PET-OMat-S (machine-learned potential) predicts that ScNbMn2 in P4/mmm has a Hill-averaged shear modulus G$_{H}$ of 54.33 GPa, a Hill-averaged Young's modulus of 137.9 GPa, a c$_{11}$ of 198.3 GPa, a c$_{12}$ of 49.99 GPa, a c$_{13}$ of 53.79 GPa and a c$_{33}$ of 186.8 GPa.
PET-OMat-S (machine-learned potential) predicts that VNb$_{5}$N$_{3}$ in Cm has a Hill-averaged shear modulus G$_{H}$ of 100.7 GPa, a Hill-averaged Young's modulus of 264.5 GPa, a Voigt-Reuss-Hill Poisson ratio ν$_{VRH}$ of 0.314, a longitudinal wave velocity of the polycrystalline aggregate of 6.928 km s⁻¹, a polycrystalline transverse sound velocity of 3.609 km s⁻¹ and a Debye temperature from elastic wave velocities of 507.3 K.
PET-OMAD-S (machine-learned potential) gives LaAgMg$_{4}$In in P4/mmm a Hill-averaged shear modulus G$_{H}$ of 27.06 GPa, a Hill-averaged Young's modulus of 67.78 GPa, a c$_{11}$ of 77.43 GPa, a c$_{12}$ of 35.71 GPa, a c$_{13}$ of 27.45 GPa and a c$_{33}$ of 75.01 GPa.
EAM (force field) predicts that CoNi2Fe3 in C2/m has a Hill-averaged shear modulus G$_{H}$ of 48.12 GPa, a Hill-averaged Young's modulus of 129.5 GPa, a maximum zone-centre phonon frequency ω$_{max}$ of the modelled cell of 296.9 cm-1, a Voigt-Reuss-Hill Poisson ratio ν$_{VRH}$ of 0.345, a longitudinal wave velocity of the polycrystalline aggregate of 4.932 km s⁻¹ and a polycrystalline transverse sound velocity of 2.397 km s⁻¹.
PET-OMat-S (machine-learned potential) gives V$_{2}$PtC in R3m a Hill-averaged shear modulus G$_{H}$ of 104.3 GPa, a Hill-averaged Young's modulus of 270.8 GPa, a c$_{11}$ of 377.7 GPa, a c$_{12}$ of 130.1 GPa, a c$_{13}$ of 149.5 GPa and a c$_{33}$ of 399.1 GPa.
MACE-MPA-0 (machine-learned potential) gives MoPt2Ag in P4/mmm a Hill-averaged shear modulus G$_{H}$ of 67.85 GPa, a Hill-averaged Young's modulus of 180.2 GPa, a c$_{11}$ of 308.0 GPa, a c$_{12}$ of 99.97 GPa, a c$_{13}$ of 132.7 GPa and a c$_{33}$ of 231.3 GPa.
DFT (PBEsol) predicts that AlGa3Sb3P in R3m has a Hill-averaged shear modulus G$_{H}$ of 33.39 GPa, a Hill-averaged Young's modulus of 84.04 GPa, a maximum zone-centre phonon frequency ω$_{max}$ of the modelled cell of 373.5 cm-1, a mixing enthalpy with respect to P$\bar{4}$3m Ga$_{4}$Sb$_{3}$P and P$\bar{4}$3m Al$_{4}$Sb$_{3}$P of 2.804 meV per atom, a Voigt-Reuss-Hill Poisson ratio ν$_{VRH}$ of 0.258 and a Vickers hardness (empirical model) of 5.043 GPa.
PET-OMAD-S (machine-learned potential) gives ordered In$_{0.4}$Ga$_{0.4}$Al$_{0.2}$As in Imm2 a Hill-averaged shear modulus G$_{H}$ of 29.58 GPa, a Hill-averaged Young's modulus of 76.04 GPa, a Voigt-Reuss-Hill Poisson ratio ν$_{VRH}$ of 0.285, a Vickers hardness (empirical model) of 4.467 GPa, a longitudinal wave velocity of the polycrystalline aggregate of 4.370 km s⁻¹ and a polycrystalline transverse sound velocity of 2.396 km s⁻¹.
PET-OMAD-S (machine-learned potential) gives Ba3SrZn4In4 in Pm a Hill-averaged shear modulus G$_{H}$ of 17.95 GPa, a Hill-averaged Young's modulus of 45.58 GPa, a maximum zone-centre phonon frequency ω$_{max}$ of the modelled cell of 141.6 cm-1, a mixing enthalpy with respect to C2/m BaZnIn and C2/m SrZnIn of 5.570 meV per atom, a Voigt-Reuss-Hill Poisson ratio ν$_{VRH}$ of 0.270 and a longitudinal wave velocity of the polycrystalline aggregate of 3.034 km s⁻¹.
PET-OMat-S (machine-learned potential) predicts that Ba$_{2}$ZnO$_{3}$ in Cmc2$_{1}$ has a Hill-averaged shear modulus G$_{H}$ of 24.52 GPa, a Hill-averaged Young's modulus of 64.57 GPa, a Voigt-Reuss-Hill Poisson ratio ν$_{VRH}$ of 0.317, a longitudinal wave velocity of the polycrystalline aggregate of 4.037 km s⁻¹, a polycrystalline transverse sound velocity of 2.091 km s⁻¹ and a Debye temperature from elastic wave velocities of 260.5 K.
PET-OMAD-S (machine-learned potential) gives Mo$_{3}$AsP$_{2}$ in R32 a Hill-averaged shear modulus G$_{H}$ of 104.0 GPa, a Hill-averaged Young's modulus of 267.3 GPa, a maximum zone-centre phonon frequency ω$_{max}$ of the modelled cell of 375.7 cm-1, a mixing enthalpy with respect to P$\bar{6}$m2 MoP and P$\bar{6}$m2 MoAs of 18.88 meV per atom, a Voigt-Reuss-Hill Poisson ratio ν$_{VRH}$ of 0.285 and a longitudinal wave velocity of the polycrystalline aggregate of 6.563 km s⁻¹.
DFT (PBEsol) predicts that ordered Al$_{0.25}$In$_{0.75}$P$_{0.75}$Sb$_{0.25}$ in Pm has a Hill-averaged shear modulus G$_{H}$ of 31.05 GPa, a Hill-averaged Young's modulus of 80.01 GPa, a maximum zone-centre phonon frequency ω$_{max}$ of the modelled cell of 413.8 cm-1, a mixing enthalpy with respect to Pmm2 In$_{4}$P$_{3}$Sb and Pmm2 Al$_{4}$P$_{3}$Sb of 5.279 meV per atom, a Voigt-Reuss-Hill Poisson ratio ν$_{VRH}$ of 0.288 and a Vickers hardness (empirical model) of 4.689 GPa.
PET-MAD-S 1.6 (machine-learned potential) predicts that cubic antiperovskite Li$_{3}$OI has a Hill-averaged shear modulus G$_{H}$ of 28.55 GPa, a Hill-averaged Young's modulus of 71.37 GPa, a c$_{11}$ of 70.18 GPa, a c$_{12}$ of 36.28 GPa, a c$_{44}$ of 40.48 GPa and a Voigt-Reuss-Hill Poisson ratio ν$_{VRH}$ of 0.250.
PET-OMAD-S (machine-learned potential) gives ordered Al$_{0.25}$Ga$_{0.75}$As$_{0.25}$Sb$_{0.75}$ in Pmm2 a Hill-averaged shear modulus G$_{H}$ of 29.07 GPa, a Hill-averaged Young's modulus of 73.51 GPa, a Voigt-Reuss-Hill Poisson ratio ν$_{VRH}$ of 0.265, a Vickers hardness (empirical model) of 4.389 GPa, a longitudinal wave velocity of the polycrystalline aggregate of 4.182 km s⁻¹ and a polycrystalline transverse sound velocity of 2.366 km s⁻¹.
PET-OMAD-S (machine-learned potential) predicts that ZnGaAlSe$_{3}$Te in P1 has a Hill-averaged shear modulus G$_{H}$ of 23.97 GPa, a Hill-averaged Young's modulus of 59.54 GPa, a Voigt-Reuss-Hill Poisson ratio ν$_{VRH}$ of 0.242, a longitudinal wave velocity of the polycrystalline aggregate of 3.764 km s⁻¹, a polycrystalline transverse sound velocity of 2.196 km s⁻¹ and a Debye temperature from elastic wave velocities of 247.6 K.
PET-OMAD-S (machine-learned potential) predicts that ordered ZnSe$_{0.25}$Te$_{0.75}$ in R3m has a Hill-averaged shear modulus G$_{H}$ of 23.86 GPa, a Hill-averaged Young's modulus of 61.93 GPa, a c$_{11}$ of 89.02 GPa, a c$_{12}$ of 34.97 GPa, a c$_{13}$ of 29.30 GPa and a c$_{33}$ of 94.86 GPa.
PET-OMat-S (machine-learned potential) gives Pd$_{2}$NiRu$_{5}$ in I4/mmm a Hill-averaged shear modulus G$_{H}$ of 115.2 GPa, a Hill-averaged Young's modulus of 298.4 GPa, a c$_{11}$ of 362.0 GPa, a c$_{12}$ of 189.8 GPa, a c$_{13}$ of 185.3 GPa and a c$_{33}$ of 340.7 GPa.
PET-MAD-S 1.6 (machine-learned potential) gives MgPb$_{4}$Se$_{4}$S in Immm a Hill-averaged shear modulus G$_{H}$ of 24.20 GPa, a Hill-averaged Young's modulus of 62.57 GPa, a maximum zone-centre phonon frequency ω$_{max}$ of the modelled cell of 246.6 cm-1, a Voigt-Reuss-Hill Poisson ratio ν$_{VRH}$ of 0.293, a longitudinal wave velocity of the polycrystalline aggregate of 3.367 km s⁻¹ and a polycrystalline transverse sound velocity of 1.822 km s⁻¹.
PET-OMAD-S (machine-learned potential) gives ZrGeO$_{4}$ (zirconium orthogermanate) in Cmmm a Hill-averaged shear modulus G$_{H}$ of 103.3 GPa, a Hill-averaged Young's modulus of 267.2 GPa, a Voigt-Reuss-Hill Poisson ratio ν$_{VRH}$ of 0.293, a longitudinal wave velocity of the polycrystalline aggregate of 7.880 km s⁻¹, a polycrystalline transverse sound velocity of 4.264 km s⁻¹ and a Debye temperature from elastic wave velocities of 635.1 K.
PET-OMAD-S (machine-learned potential) gives In$_{4}$P$_{2}$NSb in Pmm2 a Hill-averaged shear modulus G$_{H}$ of 28.13 GPa, a Hill-averaged Young's modulus of 73.70 GPa, a maximum zone-centre phonon frequency ω$_{max}$ of the modelled cell of 473.7 cm-1, a mixing enthalpy with respect to Pmm2 In$_{4}$N$_{3}$Sb and Pmm2 In$_{4}$P$_{3}$Sb of 30.79 meV per atom, a Voigt-Reuss-Hill Poisson ratio ν$_{VRH}$ of 0.310 and a Vickers hardness (empirical model) of 4.248 GPa.
DFT (PBEsol) gives MgPb$_{2}$Sn$_{2}$Te$_{5}$ in Imm2 a Hill-averaged shear modulus G$_{H}$ of 26.35 GPa, a Hill-averaged Young's modulus of 66.40 GPa, a Voigt-Reuss-Hill Poisson ratio ν$_{VRH}$ of 0.260, a longitudinal wave velocity of the polycrystalline aggregate of 3.404 km s⁻¹ and a polycrystalline transverse sound velocity of 1.938 km s⁻¹.
PET-OMAD-S+D3(BJ) (machine-learned potential) gives MgZn$_{5}$S$_{6}$ in Pmm2 a Hill-averaged shear modulus G$_{H}$ of 29.03 GPa, a Hill-averaged Young's modulus of 77.39 GPa, a Voigt-Reuss-Hill Poisson ratio ν$_{VRH}$ of 0.333, a longitudinal wave velocity of the polycrystalline aggregate of 5.436 km s⁻¹, a polycrystalline transverse sound velocity of 2.721 km s⁻¹ and a Debye temperature from elastic wave velocities of 339.5 K.
PET-OMAD-S (machine-learned potential) gives Ca$_{2}$BiI in R$\bar{3}$m a Hill-averaged shear modulus G$_{H}$ of 13.71 GPa, a Hill-averaged Young's modulus of 34.76 GPa, a c$_{11}$ of 47.43 GPa, a c$_{12}$ of 16.89 GPa, a c$_{13}$ of 16.08 GPa and a c$_{33}$ of 34.62 GPa.
MACE-MPA-0 (machine-learned potential) gives ordered In$_{0.4}$Al$_{0.6}$Sb in R$\bar{3}$m a Hill-averaged shear modulus G$_{H}$ of 20.03 GPa, a Hill-averaged Young's modulus of 52.56 GPa, a c$_{11}$ of 73.89 GPa, a c$_{12}$ of 28.13 GPa, a c$_{13}$ of 38.58 GPa and a c$_{33}$ of 60.89 GPa.
PET-OMAD-S (machine-learned potential) predicts that Zr3TaN in Pm-3m has a Hill-averaged shear modulus G$_{H}$ of 62.09 GPa, a Hill-averaged Young's modulus of 163.4 GPa, a c$_{11}$ of 207.6 GPa, a c$_{12}$ of 118.3 GPa, a c$_{44}$ of 77.45 GPa and a Voigt-Reuss-Hill Poisson ratio ν$_{VRH}$ of 0.316.
PET-OMAD-S (machine-learned potential) gives Mg3Hf3Ir3InGa2 in Imm2 a Hill-averaged shear modulus G$_{H}$ of 39.79 GPa, a Hill-averaged Young's modulus of 109.3 GPa, a maximum zone-centre phonon frequency ω$_{max}$ of the modelled cell of 321.9 cm-1, a mixing enthalpy with respect to F$\bar{4}$3m MgHfIrIn and F$\bar{4}$3m MgHfIrGa of 1.826 meV per atom, a Voigt-Reuss-Hill Poisson ratio ν$_{VRH}$ of 0.373 and a longitudinal wave velocity of the polycrystalline aggregate of 4.047 km s⁻¹.
PET-MAD-S 1.6+D3(BJ) (machine-learned potential) predicts that CaAg2SiS4 in I222 has a Hill-averaged shear modulus G$_{H}$ of 16.48 GPa, a Hill-averaged Young's modulus of 44.84 GPa, a Voigt-Reuss-Hill Poisson ratio ν$_{VRH}$ of 0.360, a longitudinal wave velocity of the polycrystalline aggregate of 4.269 km s⁻¹, a polycrystalline transverse sound velocity of 1.996 km s⁻¹ and a Debye temperature from elastic wave velocities of 243.8 K.
PET-OMat-S (machine-learned potential) gives Y3AsTe2 in P-3m1 a Hill-averaged shear modulus G$_{H}$ of 30.78 GPa, a Hill-averaged Young's modulus of 79.65 GPa, a c$_{11}$ of 105.2 GPa, a c$_{12}$ of 35.29 GPa, a c$_{13}$ of 53.41 GPa and a c$_{33}$ of 84.94 GPa.
MACE-MPA-0 (machine-learned potential) gives Cd2InPN4 in Pmn21 a Hill-averaged shear modulus G$_{H}$ of 43.17 GPa, a Hill-averaged Young's modulus of 115.1 GPa, a Voigt-Reuss-Hill Poisson ratio ν$_{VRH}$ of 0.333, a longitudinal wave velocity of the polycrystalline aggregate of 5.206 km s⁻¹, a polycrystalline transverse sound velocity of 2.606 km s⁻¹ and a Debye temperature from elastic wave velocities of 361.7 K.
PET-MAD-S 1.6 (machine-learned potential) predicts that BaPtF in R$\bar{3}$m has a Hill-averaged shear modulus G$_{H}$ of 31.19 GPa, a Hill-averaged Young's modulus of 83.33 GPa, a c$_{11}$ of 145.9 GPa, a c$_{12}$ of 90.46 GPa, a c$_{13}$ of 43.76 GPa and a c$_{33}$ of 127.1 GPa.
MACE-MPA-0 (machine-learned potential) gives FeMo2Mn in F-43m a Hill-averaged shear modulus G$_{H}$ of 83.03 GPa, a Hill-averaged Young's modulus of 218.2 GPa, a c$_{11}$ of 279.3 GPa, a c$_{12}$ of 153.2 GPa, a c$_{44}$ of 99.82 GPa and a Voigt-Reuss-Hill Poisson ratio ν$_{VRH}$ of 0.314.
MACE-MPA-0 (machine-learned potential) predicts that Mg$_{5}$TaO$_{6}$ in C2/m has a Hill-averaged shear modulus G$_{H}$ of 93.86 GPa, a Hill-averaged Young's modulus of 243.2 GPa, a Voigt-Reuss-Hill Poisson ratio ν$_{VRH}$ of 0.296, a longitudinal wave velocity of the polycrystalline aggregate of 7.704 km s⁻¹, a polycrystalline transverse sound velocity of 4.149 km s⁻¹ and a Debye temperature from elastic wave velocities of 637.7 K.